| Compound | Space group | Theory | Remark | Maximum polar-mode LO frequency ω$_{LO}$ [1/cm] | lab value |
|---|---|---|---|---|---|
| Zn$_2$SiO$_4$-IV | - | r2SCAN | - | 1005 | - |
| Sr$_3$InAlO$_6$ | #167 | r2SCAN | - | 627 | - |
| Ba2CuO2Br | R-3m | r²SCAN and r²SCAN+rVV10 | - | 688 | - |
| K$_2$MnP$_2$S$_6$ | #14 | r²SCAN+rVV10 and HSE06 | - | 643 | - |
| GaSb | #136 | r²SCAN and r²SCAN+rVV10 | has imaginary modes | 243 | GaSb (F-43m): zone-centre LO phonon = 240 cm⁻¹ (300 K) |
| H14SiC4N2F6 | P-1 | r²SCAN and r²SCAN+rVV10 | - | 3449 | - |
| Mg8Mn3O11 | R-3m | r²SCAN+U and HSE06 | - | 697 | - |
| SrCa$_2$WO$_6$ | #146 | r2SCAN | - | 786 | - |